Calculated properties

wurtzite GaN (space group P63mc), Be on Ga's site next to P on N's site, charge +1, C1 symmetry by RPBE at r²SCAN's lattice -> mean distance from Be to 3 N neighbours (for the defect's Be) 1.689 Å